Simulation summary

[PBEsol on HSE06 geometries] rutile germanium oxide (P42/mnm, No. 136), Cr atom occupying a Ge lattice site, charge +1, spin 1/2, about D2h symmetry, nucleus: Cr with 6 O at 1.84 to 1.88 Å, part of the defect and with the most spin (remark: transition-metal guests' couplings missed their lab check; the orbital term is left out, and may be large): ⁵³Cr isotropic hyperfine parameter a = 26.7 MHz, ⁵³Cr dipolar hyperfine coupling A_dip (A∥ = A_iso + 2A_dip) = 24.1 MHz